Calculated properties

| formula | space group | system | theory | remark | result |
|---|---|---|---|---|---|
| BaRh2In | P63/mmc | (10-10) surface, 12.0 Å film | PET-OMat-S (machine-learned potential) | - | surface energy per unit area 1.14 J/m^2 |
| InSbSe3 | - | neutral missing Se atom (VSe) (next to 1 In and 2 Sb) in a sheet, 20-atom cell, from the pure elements | DFT-LDA | doubtful: it includes the strain energy of another functional's geometry | formation energy 1.50 eV |
| Cs4Mg2Cd2Sb3As | Fmm2 | - | r2SCAN meta-GGA | - | ρ 4.845 g/cm³; average nearest-neighbor distance 3.157 Å; unit-cell edge length a 9.714 Å; lattice constant b 9.759 Å; lattice parameter c 18.01 Å; As–neighbour distance averaged over the 4 closest atoms 2.798 Å |
| Sc6Sb5Te | C2/m, #12 | - | DFT (PBEsol) | - | θ_D^el 301.3 K |
| Ba2AgZn3In4 | P-4m2, #115 | neutral interstitial H atom (H_i), 30-atom cell, from the pure elements | BEEF-vdW | doubtful: it includes the strain energy of another functional's geometry | formation energy 0.19 eV |
| GaSnTe | R-3m | sheet, 2 layers | DFT-LDA | - | electronic DOS in a window of about ±0.2 eV centered on the Fermi energy 0.121 states/eV per atom |
| SnGe2 | I4_1/amd, #141 | substitutional As impurity at the Sn site (AsSn), 1 in 10 | r2SCAN+rVV10 | - | substitutional energy 0.38 eV |
| CrPdAg2 | P4/mmm, #123 | - | DFT (PBEsol) | - | B_0 137 GPa |
| BaAg4Sb2 | P42/mnm | - | MS-B86bl | doubtful: it includes the strain energy of another functional's geometry | ΔE_f -0.35 eV atom⁻¹ |
| Bi6O3GeS5 | Cm, #8 | far pair | HSE06 hybrid DFT | doubtful: the moment doesn't fit the electron count, so bands are partly filled on this k-mesh | calculated electronic gap between occupied and empty levels 0.000 eV; net magnetic moment of the simulation cell (spin only) 1 μ_B; highest spin magnetic moment among all atomic sites 0.441 μ_B |
| Sc5Rh2Au | Fmmm, #69 | neutral missing Au atom (VAu), 32-atom cell, from the pure elements | r2SCAN+SOC | doubtful: it includes the strain energy of another functional's geometry | formation energy 3.07 eV |
| GeSb2Te4 | R3m | Pd substituting for Sb (site 2 of 2), 1 in 8 | PBEsol+DMFT | - | max. long-lived d moment (PM state) 0.074 μ_B; maximum instantaneous local moment of a d shell 0.560 μ_B |
| CaSc4Ni5 | P4/mmm, #123 | (110)-oriented surface, 9.0 Å film | HSE06 hybrid DFT | doubtful: it includes the strain energy of another functional's geometry | surface energy per unit area 1.20 J/m^2 |
| MnO2 | I4/m | (110) surface, 13.7 Å film | r2SCAN meta-GGA | not the ground state | net magnetization 1.00 μ_B/atom |
| Co2Pt2Cu | Imm2, #44 | (010)-oriented surface, 7.2 Å film | HSE06 hybrid DFT | doubtful: it includes the strain energy of another functional's geometry | surface energy per unit area 1.70 J/m^2 |
| BaSrMgPd | R3m, #160 | neutral interstitial H atom (H_i), 28-atom cell | HSE06 hybrid DFT | - | electronic DOS in a window of about ±0.4 eV centered on the Fermi energy 0.593 states/eV per atom |
| barium metavanadate (BaV2O6) | P2_1/c, #14 | (010)-oriented surface, 10.6 Å film | r2SCAN meta-GGA | - | ionization energy 6.69 eV |
| In3Ga2P4Sb | P1, #1 | neutral Ga on the In site (GaIn) (site 1 of 3), 40-atom cell, from the pure elements | mBEEF | doubtful: it includes the strain energy of another functional's geometry | formation energy -0.15 eV |
| HfW3N2 | P4mm, #99 | neutral missing W atom (VW) (site 2 of 3), 24-atom cell, from the pure elements | HSE06 hybrid DFT | doubtful: it includes the strain energy of another functional's geometry | formation energy 2.83 eV |
| CdPbO3 | R-3 | (0001) surface, 10.0 Å film | DFT-LDA | - | conduction band minimum below the vacuum level 5.96 eV |
| TlInF3 | I4/mmm, #139 | (100)-oriented surface, 8.6 Å film | HISS | - | calculated direct band gap 4.259 eV |
| Ba4Ti4P7N | I-42m | - | HSE06 hybrid DFT | - | calculated band gap E_g 0.00 eV |
| BaSrIn | F-43m, #216 | (110)-oriented surface, 5.8 Å film | r2SCAN+SOC | - | electronic DOS in a window of about ±0.2 eV centered on the Fermi energy 1.659 states/eV per atom |
| LaYNi4Sn2 | P-6m2, #187 | (11-20)-oriented surface, 4.3 Å film | HSE06 hybrid DFT | - | calculated band gap E_g 0.00 eV |